Computed values

According to DFT (r2SCAN), Y(Sn) in α-PbO2-type stannic oxide [#60] (site fraction 1/8) has a net spin moment of the cell of 1 μB and a largest spin moment on one atom of 0.184 μB.
At the DFT (r2SCAN) level, the (100) surface of ordered Ga0.8Al0.2Sb [#119] (4.3 Å slab) shows a surface energy of 0.48 J/m².